Simulation summary

Bi3Te4O10Cl5 [C2/m]
functional: r²SCAN+rVV10 shifted to the HSE06 gap
direct optical absorption onset E_onset at 1 μm⁻¹: 3.91 eV
computed absorption onset energy minus bandgap: 0.41 eV
direct optical absorption onset E_onset at 10 μm⁻¹: 4.20 eV
589 nm absorption coefficient due to k-conserving transitions: 0.00 per μm
ideal PCE at 0.5 μm absorber thickness (direct transitions only): 0.2 %

TlNbH2Cl8 [P-1]
functional: r²SCAN+rVV10 shifted to the HSE06 gap
direct optical absorption onset E_onset at 1 μm⁻¹: 3.16 eV
computed absorption onset energy minus bandgap: 0.12 eV
direct optical absorption onset E_onset at 10 μm⁻¹: 3.21 eV
589 nm absorption coefficient due to k-conserving transitions: 0.00 per μm
ideal PCE at 0.5 μm absorber thickness (direct transitions only): 2.9 %

Na2HfBr6 [P-31m]
functional: r²SCAN+rVV10 shifted to the HSE06 gap
direct optical absorption onset E_onset at 1 μm⁻¹: 4.47 eV
computed absorption onset energy minus bandgap: 0.06 eV
direct optical absorption onset E_onset at 10 μm⁻¹: 4.67 eV
589 nm absorption coefficient due to k-conserving transitions: 0.00 per μm
ideal PCE at 0.5 μm absorber thickness (direct transitions only): 0.0 %

K3ReTeO8 [R3m]
functional: r²SCAN shifted to the HSE06 gap
direct optical absorption onset E_onset at 1 μm⁻¹: 4.97 eV
computed absorption onset energy minus bandgap: 0.15 eV
direct optical absorption onset E_onset at 10 μm⁻¹: 5.57 eV
589 nm absorption coefficient due to k-conserving transitions: 0.00 per μm
ideal PCE at 0.5 μm absorber thickness (direct transitions only): 0.0 %

Si3CCl8 [P-1]
functional: r²SCAN+rVV10 shifted to the HSE06 gap
direct optical absorption onset E_onset at 1 μm⁻¹: 6.11 eV
computed absorption onset energy minus bandgap: 0.31 eV
direct optical absorption onset E_onset at 10 μm⁻¹: 7.06 eV
589 nm absorption coefficient due to k-conserving transitions: 0.00 per μm
ideal PCE at 0.5 μm absorber thickness (direct transitions only): 0.0 %

Rb2KNaBr4 [P2/m]
functional: r²SCAN+rVV10 shifted to the HSE06 gap
direct optical absorption onset E_onset at 1 μm⁻¹: 5.42 eV
computed absorption onset energy minus bandgap: 0.02 eV
direct optical absorption onset E_onset at 10 μm⁻¹: 6.22 eV
589 nm absorption coefficient due to k-conserving transitions: 0.00 per μm
ideal PCE at 0.5 μm absorber thickness (direct transitions only): 0.0 %

ErYO2(CN2) [P3m1]
functional: r²SCAN shifted to the HSE06 gap
remark: 4f levels left out
direct optical absorption onset E_onset at 1 μm⁻¹: 6.01 eV
computed absorption onset energy minus bandgap: 0.79 eV
direct optical absorption onset E_onset at 10 μm⁻¹: 6.32 eV
589 nm absorption coefficient due to k-conserving transitions: 0.00 per μm
ideal PCE at 0.5 μm absorber thickness (direct transitions only): 0.0 %

CeSbBr6 [C2/m]
functional: r²SCAN+rVV10 shifted to the HSE06 gap
direct optical absorption onset E_onset at 1 μm⁻¹: 4.59 eV
computed absorption onset energy minus bandgap: 1.41 eV
direct optical absorption onset E_onset at 10 μm⁻¹: 5.09 eV
589 nm absorption coefficient due to k-conserving transitions: 0.00 per μm
ideal PCE at 0.5 μm absorber thickness (direct transitions only): 0.1 %

Rb3CaPb2Br9 [P-3m1]
functional: r²SCAN+rVV10 shifted to the HSE06 gap
direct optical absorption onset E_onset at 1 μm⁻¹: 3.73 eV
computed absorption onset energy minus bandgap: 0.10 eV
direct optical absorption onset E_onset at 10 μm⁻¹: 3.98 eV
589 nm absorption coefficient due to k-conserving transitions: 0.00 per μm
ideal PCE at 0.5 μm absorber thickness (direct transitions only): 0.5 %

Rb2BeCl4 [P21/m]
functional: r²SCAN+rVV10 shifted to the HSE06 gap
direct optical absorption onset E_onset at 1 μm⁻¹: 7.09 eV
computed absorption onset energy minus bandgap: 0.24 eV
direct optical absorption onset E_onset at 10 μm⁻¹: 7.92 eV
589 nm absorption coefficient due to k-conserving transitions: 0.00 per μm
ideal PCE at 0.5 μm absorber thickness (direct transitions only): 0.0 %

KRaCl3 [R-3]
functional: r²SCAN+rVV10 shifted to the HSE06 gap
direct optical absorption onset E_onset at 1 μm⁻¹: 6.26 eV
computed absorption onset energy minus bandgap: 0.06 eV
direct optical absorption onset E_onset at 10 μm⁻¹: 6.90 eV
589 nm absorption coefficient due to k-conserving transitions: 0.00 per μm
ideal PCE at 0.5 μm absorber thickness (direct transitions only): 0.0 %

AlF3 (aluminum fluoride) [Cmmm]
functional: r²SCAN shifted to the HSE06 gap
direct optical absorption onset E_onset at 1 μm⁻¹: 10.57 eV
computed absorption onset energy minus bandgap: 0.51 eV
direct optical absorption onset E_onset at 10 μm⁻¹: 11.28 eV
589 nm absorption coefficient due to k-conserving transitions: 0.00 per μm
ideal PCE at 0.5 μm absorber thickness (direct transitions only): 0.0 %

C18H28Cl2F10P2Pd [P-1]
functional: r²SCAN+rVV10 shifted to the HSE06 gap
direct optical absorption onset E_onset at 1 μm⁻¹: 4.42 eV
computed absorption onset energy minus bandgap: 0.51 eV
direct optical absorption onset E_onset at 10 μm⁻¹: 4.45 eV
589 nm absorption coefficient due to k-conserving transitions: 0.00 per μm
ideal PCE at 0.5 μm absorber thickness (direct transitions only): 0.0 %

Li3YBr6 (lithium yttrium bromide) [C2]
functional: r²SCAN+rVV10 shifted to the HSE06 gap
direct optical absorption onset E_onset at 1 μm⁻¹: 5.58 eV
computed absorption onset energy minus bandgap: 0.25 eV
direct optical absorption onset E_onset at 10 μm⁻¹: 5.75 eV
589 nm absorption coefficient due to k-conserving transitions: 0.00 per μm
ideal PCE at 0.5 μm absorber thickness (direct transitions only): 0.0 %

Fe2PtCl8 [C2/m]
functional: r²SCAN+U+rVV10 shifted to the HSE06 gap
direct optical absorption onset E_onset at 1 μm⁻¹: 2.98 eV
computed absorption onset energy minus bandgap: 0.04 eV
direct optical absorption onset E_onset at 10 μm⁻¹: 3.16 eV
589 nm absorption coefficient due to k-conserving transitions: 0.00 per μm
ideal PCE at 0.5 μm absorber thickness (direct transitions only): 4.8 %

K2Ag2CaCl6 [C2/m]
functional: r²SCAN+rVV10 shifted to the HSE06 gap
direct optical absorption onset E_onset at 1 μm⁻¹: 4.71 eV
computed absorption onset energy minus bandgap: 0.29 eV
direct optical absorption onset E_onset at 10 μm⁻¹: 5.51 eV
589 nm absorption coefficient due to k-conserving transitions: 0.00 per μm
ideal PCE at 0.5 μm absorber thickness (direct transitions only): 0.0 %